Calculated properties

We ran r2SCAN on copper substituting for aluminum at the metastable Σ5 (310)[001] symmetric tilt GB in θ-CuAl2 (Al site at 1.2 Å from the GB plane, 1 antisite/0.91 nm²) (remark: not checked against measurements) and found that its segregation energy E_seg (zero: solute substituting in bulk CuAl2, negative: bound) is -0.49 eV.